First-principles data

Mg5ZnGa6 (Immm, No. 71), In incorporated on the Mg sublattice (site 1 of 3), 1 in 15; r²SCAN; lattice parameter a: 4.211 Å; unit cell dimension b: 8.143 Å; cell length c: 12.71 Å; doped-site bond distance d_avg, averaged over the 12 nearest neighbours: 2.994 Å; lattice volume change on a per-atom basis: 0.978 %
HgZnS2 (Pmc21), (010) surface, 6.9 Å film; GW (G0W0@PBE); theoretical direct band gap: 2.792 eV